Calculations on Mo(CH$_{2}$CHCHCH$_{2}$)$_{3}$ on H/Mo(110) at an H precoverage of 11.4 atoms/nm² (1.75 nm² surface supercell) with optB88-vdW//rev-vdW-DF2 (remark: the same calculation in rev-vdW-DF2 missed its lab check on clean surfaces; an adsorbed state may be short-lived) yield a coverage-induced change in adsorption energy from the clean surface (positive if weaker) of 3.38 eV.
Calculations on H2O2 adsorbed on Ir(111) precovered with 1.9 (MeCp) per nm² (1.61 nm² cell) with r²SCAN+rVV10//rev-vdW-DF2 (remark: the same calculation in rev-vdW-DF2 missed its lab check on clean surfaces; the clean surface's cell may differ in width) yield a coverage-induced change in adsorption energy from the clean surface (positive if weaker) of 0.00 eV.
With RPBE//rev-vdW-DF2, we obtain for Rh(CH$_{2}$CHCH$_{2}$)$_{3}$ on H/Rh(111) at an H precoverage of 5.1 atoms/nm² (1.57 nm² surface supercell) (remark: the same calculation in rev-vdW-DF2 missed its lab check on clean surfaces; it may split as it lands) a coverage-induced change in adsorption energy from the clean surface (positive if weaker) of 0.12 eV.
With rev-vdW-DF2, we obtain for SiH$_{3}$N(CH$_{3}$)$_{2}$ on Ni/Si-terminated NiSi(111) with 3.5 preadsorbed N(CH$_{3}$)$_{2}$ per nm² (1.16 nm² surface supercell) (remark: this method missed its lab check on clean surfaces; an adsorbed state may be short-lived; it may split as it lands; it binds differently on the clean surface) a coverage-induced change in adsorption energy from the clean surface (positive if weaker) of 0.85 eV.
With RPBE//rev-vdW-DF2, we obtain for CH3CH2OH adsorbed on Ru(0001) precovered with 2.5 acac per nm² (1.59 nm² cell, acac: acetylacetonate) (remark: the same calculation in rev-vdW-DF2 missed its lab check on clean surfaces; the clean surface's cell may differ in width) a coverage-induced change in adsorption energy from the clean surface (positive if weaker) of 0.36 eV.
With RPBE//rev-vdW-DF2, we obtain for Cu(Me-amd) adsorbed on Al-terminated θ-CuAl2(001) precovered with 6.8 CH3 per nm² (1.46 nm² cell, Me-amd: N,N'-dimethylacetamidinate) (remark: the same calculation in rev-vdW-DF2 missed its lab check on clean surfaces; the surface itself rearranges; the layer rearranges into a higher form than its reference, and a lower one may exist; an adsorbed state may be short-lived) a coverage-induced change in adsorption energy from the clean surface (positive if weaker) of 1.95 eV.
Calculations on SiH$_{3}$Cl* on Mo$_{3}$Si(110) (Si-terminated) with 8.9 Cl per nm² pre-adsorbed (1.35 nm² surface supercell) with rev-vdW-DF2 (remark: this method missed its lab check on clean surfaces; it binds differently on the clean surface) yield a coverage-induced change in adsorption energy from the clean surface (positive if weaker) of 1.33 eV.
Calculations on Al(CH$_{3}$)$_{2}$ adsorbed on Al-terminated γ-TiAl(110) precovered with 7.3 I per nm² (1.37 nm² surface supercell) with r²SCAN+rVV10//rev-vdW-DF2 (remark: the same calculation in rev-vdW-DF2 missed its lab check on clean surfaces; the surface itself rearranges; the layer rearranges into a lower form than its reference; an adsorbed state may be short-lived; the layer has a lower arrangement that the search missed; the search may have missed a lower arrangement of the layer; may include a further rebuilding of the surface; the slab's lower magnetic state isn't used; it binds differently on the clean surface) yield a coverage-induced change in adsorption energy from the clean surface (positive if weaker) of 0.31 eV.